Computed values

Q: What does r2SCAN meta-GGA give for TmTi₂Ga₄ (I4/mmm, No. 139)?
A: The Neel point ignoring 4f magnetism is 110 K.